compound & symmetry & system & method & remark & result & lab value \\
\hline
Y2AgSe & Cmcm & (110) surface, 11.7 Å film & HSEsol & - & E_vac − EF 2.88 eV & - \\
Hf2TiSiC4 & P3m1 & - & HISS & - & electron band mass 0.56 m0 & - \\
MgTaVO6 & Cm & - & DD-RSH-CAM & - & calculated band gap 5.08 eV & - \\
MgAgInSe2S & Cm & - & GGA-PBEsol & - & ΔEf -0.66 eV/atom & - \\
Mg2Y2Cu & Ibam & (100) surface, 6.4 Å film & GGA-PBEsol & - & γ_surf 1.18 J/m2 & - \\
MgIn2As2 & P63/mmc & (11-20)-oriented surface, t_film = 8.1 Å & GGA-PBEsol & - & E_vac − EF 4.24 eV & - \\
tetragonal SrSnO3 & I4/mcm & - & rSCAN & - & calculated band gap 2.50 eV & SrSnO3 (perovskite, Pnma): optical gap = 4.06 eV \\
RbCrCl3 & P-1 & neutral Cr vacancy defect (4-fold site), 30-atom host supercell, chemical potentials taken from the elemental phases & MACE-MPA-0 (machine-learned potential) & not the ground state & ΔEf -0.55 eV & - \\